Computed values

formula  symmetry  method  volume per atom [Å³/atom]
Sc₂SnZn₂  C2/m  OFR2  18.7